{"compound": "F3Zr", "space_group": "P4/n", "method": "r²SCAN", "electronic permittivity": 3.79, "lowest optical vibration [cm⁻¹]": -83, "highest vibration at Γ, with the longitudinal shift [cm⁻¹]": 637, "largest principal refractive index": 2.33, "largest principal Born charge of Zr [e]": 5.64}
{"compound": "Mg4BeSi10O25", "space_group": "Cc", "method": "r²SCAN", "electronic permittivity": 2.30, "lowest optical vibration at Γ [cm⁻¹]": 33, "highest vibration at Γ, with the longitudinal shift [cm⁻¹]": 1269}
{"compound": "Bi2ILaO4", "space_group": "P4/mmm", "method": "r²SCAN", "electronic permittivity": 6.13}
{"compound": "Al2CaO4", "space_group": "P63", "method": "r²SCAN", "electronic permittivity": 2.77, "lowest optical vibration [cm⁻¹]": 54, "highest vibration at Γ, with the longitudinal shift [cm⁻¹]": 926, "polar coupling factor 1/ε∞ − 1/ε0": 0.249}